Simulation summary

LiMnVF6 (P321) by r2SCAN+U => calculated minimum direct energy gap 1.87 eV
Rb2Sn2O3 (R-3m, no. 166) by hybrid DFT (HSE06) => calculated minimum direct energy gap 1.74 eV
LiAgGa2S4 (I-4) by hybrid DFT (HSE06) => calculated minimum direct energy gap 3.20 eV, density 3.80 g/cm³, E_hull (compound itself excluded from the hull) -1 meV/atom
AlSiO3 (P-31m) by hybrid DFT (HSE06) => calculated minimum direct energy gap 5.49 eV